{"formula": "Al on the Hf sublattice paired with a missing O atom at the 180° ferroelectric domain wall on (010) in polar orthorhombic (Pca2₁) Hf0.5Zr0.5O2", "case": "with the tetragonal pattern kept and the polar layers in register, cations ordered in planes that alternate along c, charge +1, defect at (0, 0, 0) and (0.25, -0.25, -0.25) of the non-polar parent's cell, 3-fold O site, one defect per 53 Å² of wall", "xc": "r2SCAN+rVV10", "minimum Al bond length at the lowest-energy domain-wall site [Å]": 1.78, "net Bader charge of Al at its preferred position at the wall [e]": 2.56, "min. Al bond length (preferred domain) [Å]": 1.81, "Bader charge on Al in the energetically favoured domain [e]": 2.59}